Simulation summary

[HSE06 hybrid DFT] tetragonal Ga4BAs5 (I-4m2): lowest optical phonon at the zone centre (negative if imaginary) = 65.10 cm⁻¹
[vdW-DF-cx] ZrIrCoAl (F-43m), -1.2% biaxial strain in the (001) plane: net magnetic moment = 0.24 μB per atom
[PBEsol0] cubic Ni2GeO4 (Fd-3m), -1% (001) biaxial strain: largest spin moment on one atom = 1.721 μB, energy relative to the unstrained cell = 2.142 meV/atom, mean in-plane stress, positive in tension = -3.602 GPa [observed: unstrained Ni2GeO4 (cubic, Fd-3m): ordered moment 2.2 μB (for Ni, 4.2 K)]
[r2SCAN meta-GGA] Au2SiS3 (Cmc21): hole mass (harmonic mean over directions) = 0.691 m_e
[r²SCAN+rVV10+SOC] monoclinic SbS2 (C2/m), -1% (001) biaxial strain: energy relative to the unstrained cell = 1.446 meV/atom, mean in-plane stress, positive in tension = -1.008 GPa
[HSE06 hybrid DFT] BaTiN2 (I-42d): theoretical smallest direct gap = 2.791 eV
[HSE06 hybrid DFT] 15R-SiC (R3m), -1.6% uniaxial strain along [11-20]: theoretical smallest direct gap = 4.198 eV, energy relative to the unstrained cell = 4.215 meV/atom, uniaxial stress, positive in tension = -8.295 GPa [observed: unstrained SiC (3C, F-43m): smallest direct gap 5.8 eV (X5v-X1c critical point transition, assigned with band calculation, reflectivity)]
[HSE06 hybrid DFT] CdIn4P4Se (R3m): theoretical band gap = 1.21 eV
[DFT (PBEsol)] K2NaAs (F-43m) (remark: doubtful): mean electronic relative permittivity = 8.190, long-wavelength refractive index (mean over directions) = 2.862
[HSE06 hybrid DFT] 1T-PdTe2, uniaxial [11-20] strain of -1% (remark: without LO-TO splitting): highest zone-center phonon frequency = 190 cm⁻¹
[MACE-MPA-0 (machine-learned potential)] α-Ta2C, +1.6% (11-20) biaxial strain: energy relative to the unstrained cell = 11.87 meV/atom, mean in-plane stress, positive in tension = 8.326 GPa
[r²SCAN+SOC] tetragonal SnPt6Nb (P4/mmm): volume = 16.0 Å³ per atom